DFT results

C6H2B2Cl2S4 [P-1], at 2 GPa
functional: rVV10
remark: doubtful
m_h* (harmonic average over directions): 2.098 m_0

Ba2I3Br [P-3m1]
functional: PBEsol
m_h* (harmonic average over directions): 0.659 m_0

KSrGeO3F [P-6m2]
functional: PBEsol
remark: doubtful
m_h* (harmonic average over directions): 1.498 m_0

theta-Al2O3
functional: mBJ
m_h* (harmonic average over directions): 4.133 m_0

Se [C2/c, No. 15], at 2 gigapascals
functional: rev-vdW-DF2
m_h* (harmonic average over directions): 0.199 m_0
experiment: Se (trigonal, P3121) at ambient pressure: hole mass = 1.4 m_e (density-of-states)

Rb2PbCl4 [C2/m, No. 12]
functional: PBEsol
remark: doubtful
m_h* (harmonic average over directions): 1.911 m_0

Pb2GeO4 [I4/mmm]
functional: r2SCAN
m_h* (harmonic average over directions): 0.838 m_0
median of the energy distribution of optical transitions: 6.426 eV

WMo2Se4Te2 [P3m1, No. 156]
functional: SOGGA
m_h* (harmonic average over directions): 0.669 m_0

Al4Se4TeS [Pmm2, No. 25], under biaxial strain of -1.5% in the (100) plane
functional: PBEsol
remark: doubtful
m_h* (harmonic average over directions): 0.579 m_0

InGaZnO4 [R3m, No. 160], +3% shear deformation between [11-20] and [1-100]
functional: PBEsol
remark: doubtful
m_h* (harmonic average over directions): 1.031 m_0

ScSb3Se4Te2, sheet, +1% uniaxial strain in its plane, at right angles to a shortest lattice vector
functional: PBEsol
m_h* (harmonic average over directions): 0.583 m_0
energy difference ΔE with respect to the unstrained lattice: 0.509 meV atom⁻¹
uniaxial stress (tension positive): 0.616 N/m

Al7PAs6 [R3m, No. 160], under biaxial strain of +1% in the (0001) plane
functional: PBEsol
m_h* (harmonic average over directions): 0.267 m_0
energy difference ΔE with respect to the unstrained lattice: 2.186 meV atom⁻¹
half-trace of the in-plane stress tensor (compression negative): 1.575 GPa

ordered Al0.75Ga0.25O [C2, No. 5], under biaxial strain of +1% in the (001) plane
functional: r2SCAN
m_h* (harmonic average over directions): 1.232 m_0
median of the energy distribution of optical transitions: 7.327 eV
energy difference ΔE with respect to the unstrained lattice: 2.353 meV atom⁻¹
half-trace of the in-plane stress tensor (compression negative): 3.139 GPa

NaAuO2 [Cmcm, No. 63], +3% uniaxial deformation along [010]
functional: PBEsol
remark: doubtful
m_h* (harmonic average over directions): 2.116 m_0

Hf2SnS2Se4 [P3m1, No. 156], at 2 gigapascals
functional: OFR2
m_h* (harmonic average over directions): 0.286 m_0

C2I4O2Pt2 [C2/c, No. 15], under biaxial strain of -2.25% in the (001) plane
functional: optB88-vdW
remark: doubtful
m_h* (harmonic average over directions): 2.337 m_0

KBaHgSb [P-43m, No. 215]
functional: LDA
m_h* (harmonic average over directions): 0.294 m_0

rhombohedral BiFeO3 [R3c], +1.8% shear strain between [0001] and [11-20]
functional: PBEsol
m_h* (harmonic average over directions): 2.802 m_0
maximum site-projected spin moment: 3.519 μ_B
energy difference ΔE with respect to the unstrained lattice: 0.442 meV atom⁻¹
shear stress τ: 0.645 GPa
experiment: unstrained BiFeO3 (R3c): ordered moment = 3.8 μB (for Fe, approximate)

PbHg2MgTe4 [R3m]
functional: PBEsol
remark: doubtful: the gap is so narrow that the bands may be inverted
m_h* (harmonic average over directions): 0.141 m_0

Cd2Mg3S3Se2 [Imm2], +1.6% biaxial strain in the (010) plane
functional: PBEsol
m_h* (harmonic average over directions): 0.474 m_0
energy difference ΔE with respect to the unstrained lattice: 3.098 meV atom⁻¹
half-trace of the in-plane stress tensor (compression negative): 1.341 GPa

H2Ca2O3 [P-3m1, No. 164], +1.6% uniaxial deformation along [11-20]
functional: GLLB-SC
remark: doubtful
m_h* (harmonic average over directions): 2.136 m_0

NaSb3O4Br2 [Amm2, No. 38]
functional: PBEsol
m_h* (harmonic average over directions): 0.911 m_0
Voigt–Reuss–Hill shear modulus: 28.74 GPa
Young's modulus (Voigt–Reuss–Hill average): 72.89 GPa
ν (Hill average): 0.268
longitudinal acoustic velocity (polycrystalline average): 3.974 km/s

C2Cl4N3P [Cmcm, No. 63]
functional: r2SCAN
m_h* (harmonic average over directions): 1.808 m_0

In2Al2As3Sb [Fmm2, No. 42], fixed In2Ga2As3Sb cell
functional: PBEsol
m_h* (harmonic average over directions): 0.089 m_0

H3Se2 [P1, No. 1], at 3 gigapascals
functional: TASK
m_h* (harmonic average over directions): 0.984 m_0

R-Nb2O5, under biaxial strain of -2% in the (010) plane
functional: LAK
m_h* (harmonic average over directions): 1.940 m_0

wurtzite MgTe, -1.5% uniaxial deformation along [11-20]
functional: r2SCAN
m_h* (harmonic average over directions): 0.610 m_0
energy difference ΔE with respect to the unstrained lattice: 0.908 meV atom⁻¹
uniaxial stress (+ tensile, − compressive): -0.574 GPa

C10H5ClO3 [P-1, No. 2]
functional: r2SCAN+D3(BJ)
remark: doubtful
m_h* (harmonic average over directions): 6.500 m_0

LiLuRhSb [F-43m, No. 216]
functional: r2SCAN
m_h* (harmonic average over directions): 0.235 m_0
Voigt–Reuss–Hill shear modulus: 57.01 GPa
Young's modulus (Voigt–Reuss–Hill average): 145.9 GPa
elastic tensor component C11: 160.7 GPa
elastic tensor component C12: 85.17 GPa

Rb2CdGeTe4 [I-42m, No. 121]
functional: SCAN
m_h* (harmonic average over directions): 0.787 m_0

Sr2ScAuO6 [Fm-3m, No. 225], at 9 gigapascals
functional: mTASK
remark: doubtful
m_h* (harmonic average over directions): 2.116 m_0

Na2SiN2 [C2/m, No. 12]
functional: r2SCAN
remark: doubtful
m_h* (harmonic average over directions): 2.030 m_0